[PBEsol] 4H-SiC [#186], at p = 4 GPa: change in volume = -1.724 %
[PBEsol] NaScHf2O6 [Pmm2], at 3 GPa: change in volume = -2.043 %
[LDA] Pb5C4Ge [R3m], at 3 GPa: change in volume = -3.349 %
[rVV10] Ge2SnMgO4 [#99], at p = 1.5 GPa: change in volume = -4.780 %
[r²SCAN] ordered PbSnSe1.5S0.5 [#139], at p = 2 GPa: change in volume = -3.408 %
[r²SCAN] Sc2AlP3 [#187], at p = 2.5 GPa: change in volume = -2.351 %
[PBE] ordered Sn0.375Ge0.625 [#156], at p = 1 GPa: change in volume = -2.006 %
[PBE+D3(BJ)] VCl3 [#148], at p = 2 GPa: change in volume = -7.489 %